low-density non-crystalline InGaZnO4 (mass density 5.24 g/cm³), O atom (bonded to 1 In and 2 Zn; 3.92 Å from the defect) at interstitial H (charge +1; as a hydroxyl; nearest metals In at 2.6 Å, In at 2.7 Å, In at 2.7 Å, Zn at 2.7 Å and Zn at 3.6 Å); DFT-r2SCAN (remark: not checked against measurements; a learned potential made the glass; without the cell's charged background, about 0.2 eV higher per unit of positive charge; with the core hole its sign may differ); initial-state O 1s binding-energy shift (relative to its element's mean in the defect-free film): -0.51 eV; initial-state O 1s binding-energy shift (relative to the same atom without the defect): 0.23 eV